Computed values

## bare Mo(110) vs. amorphous Si3N4, NH2 and NH densities 4.3 and 4.3 nm⁻², initial uptake of tetrakis(dimethylamido)molybdenum with no inhibitor, P_prec = 10 Pa
transition-state theory on r2SCAN+rVV10 (no better than guessing on published processes) results
remark: this method missed its lab check on sticking probabilities; first steps on ideal surfaces, not a film's selectivity; one patch of a glass that a learned potential made; the reference surface relaxed to a lower form; the slab has a lower form; this approach missed its lab check on selectivity; uptake on Mo(110) may be too high
log10 of the uptake rate on Mo(110) over that on Si3N4 (150 °C): 5.5
log10 of the uptake rate on Mo(110) over that on Si3N4 (250 °C): 5.7
log10 of the uptake rate on Mo(110) over that on Si3N4 (350 °C): 5.9